[GW (G0W0@PBEsol)] cubic KNbO3, +2.25% (001) biaxial strain, out-of-plane dimension fixed: calculated band-gap energy = 2.40 eV